monoclinic HfO2 (space group P21/c), Sn on Hf's site next to Sn on Hf's site, charge -1, spin 1/2, about C1 symmetry, nucleus: O with 2 Hf at 2.02 to 2.10 Å and 1 Sn at 2.09 Å, 2.09 Å from the atom with the most spin by PBEsol on HSE06 geometries (remark: this charge is never the stable one) => isotropic ¹⁷O hyperfine coupling a -57.1 MHz, axial ¹⁷O hyperfine coupling b (A∥ = a + 2b) -8.25 MHz, quadrupole coupling eQVzz/h of ¹⁷O -2.80 MHz, net spin on the atom (in its Voronoi cell) 0.058 electrons